Calculated properties

DFT (LDA) predicts that rhombohedral Na2RuCl6 (space group R-3) has a magnetization M of 0.22 μ_B/atom.
PBEsol+U predicts that cubic VInF3 (space group Pm-3m) ((111) plane strained biaxially by -1%) has a magnetization M of 0.00 μ_B/atom.
r2SCAN+D3(BJ)-ATM gives tetragonal Ti3Cu4 (space group I4/mmm) ((001) plane strained biaxially by +1%) a magnetization M of 0.06 μ_B/atom.
DFT-PBEsol gives trigonal WHfVO6 (space group P312) (remark: not the ground state) a magnetization M of 0.32 μ_B/atom.